Computed values

RPBE//rev-vdW-DF2 predicts that the formation of Mo(NH)Cl* and OH* from Mo(NH)(OH)Cl* on the Mo/N-terminated (001) facet of β-phase Mo2N (remark: this method puts whole depositions too far uphill) has a ΔE of reaction with adsorbates at infinite separation of 0.22 eV.
rev-vdW-DF2//r2SCAN+rVV10 predicts that the reaction Ru(tmm)(CO)3 → Ru(tmm)(CO)2* + CO* (Ru(tmm)(CO)3 = tricarbonyl(trimethylenemethane)ruthenium) at a full inhibitor layer of benzenethiol (bound by PhSH → C6H5S* + ½ H2; 2.8 per nm²) on bare (100) face of TiN (1.78 nm² cell) (remark: not checked against measurements; other bonds change too) has an E(adsorbed products) − E(separated reactants) of 0.31 eV.
r2SCAN+rVV10//rev-vdW-DF2 predicts that CH3C(O)O* + O* → CH2C(O)O* + OH* on Mo(110) (remark: not checked against measurements) has a ΔE of reaction with adsorbates at infinite separation of 0.86 eV.
RPBE//rev-vdW-DF2 predicts that the reaction CH3N* → CH2N* + H* on Al-terminated Al3Ti(110) (remark: not checked against measurements) has a ΔE of reaction with adsorbates at infinite separation of 0.72 eV.